Calculated properties

PBEsol gives Cl substituting for B in AlB2-type TiB2 (space group P6/mmm) (1 in 16) an energy of substitution of 8.00 eV.

v2-sregTM predicts that a Ti₄TaAl₅(110) slab (space group P2/m) (5.2 Å film) has a density of states N(E) averaged over approximately EF ± 0.2 eV of 1.299 states/eV per atom.